First-principles data

Compound  Space group  Functional  Number of 2p electrons per nitrogen atom in filled states  Centroid of the occupied N 2p PDOS (E_VBM = 0) [eV]
C22H16N2O2  P-1, No. 2  r2SCAN+rVV10  3.5  -6.81